compound	space group	system	theory	lower vibrational energy ħω of N perpendicular to the migration path (host atoms fixed) [meV]	vibrational quantum of N for the higher of two modes orthogonal to the reaction coordinate (rigid host) [meV]
Ti2AlC	P63/mmc, no. 194	interstitial nitrogen (N_i) diffusion, highest saddle point for 3D diffusion, N coordinated by 1 C, host C displaced from lattice sites	r2SCAN meta-GGA	60	63